According to DFT-r2SCAN, the (Si_Hf + Cu_i) complex in m-hafnia (charge -1, atom: O with 1 Si at 1.69 Å and 2 Hf at 2.09 to 2.15 Å, 1.7 Å from the defect) has an O Bader charge q (ground state) of -1.49 e and a shift in the QTAIM atomic charge of O from its value in the defect-free crystal of -0.19 e.